Calculated properties

When H_O in a-GaZnO (Ga:Zn = 1:2) is calculated with HSE06 (remark: a learned potential made the glass; not checked against measurements; leaves out levels buried in the valence band; some of its traps are shallow in r2SCAN, and may ionise in a larger cell), the standard deviation over sites of the occupied Kohn-Sham defect level, charge -1 is 0.41 eV.
We ran HISS on interstitial H in amorphous InGaZnO4 (cooled at 3 K/ps) (remark: a learned potential made the glass; not checked against measurements; leaves out levels buried in the valence band; some of its traps are shallow in r2SCAN, and may ionise in a larger cell) and found that its standard deviation over sites of the filled Kohn-Sham defect level (charge -1, as a hydroxyl beside two trapped electrons) is 0.59 eV.